First-principles data

We ran rVV10 on CdNa2STe (P3m1) and found that its calculated bandgap energy is 1.12 eV.
When Ta5W4 (P-3m1) is calculated with PET-MAD-S 1.6 (machine-learned potential), the formation energy is -0.08 eV atom⁻¹.
We ran GGA-PBEsol on LaSc2Si6 (P6/mmm) and found that its Voigt–Reuss–Hill shear modulus is 29.82 GPa, its aggregate Young's modulus Y (VRH) is 80.64 GPa, its C11 is 138.4 GPa, its C12 is 107.2 GPa, its C13 is 61.19 GPa and its C33 is 108.4 GPa.
We ran MACE-MPA-0+D3(BJ) (machine-learned potential) on Cd5O6Sr (C2/m) and found that its formation energy is -1.52 eV atom⁻¹.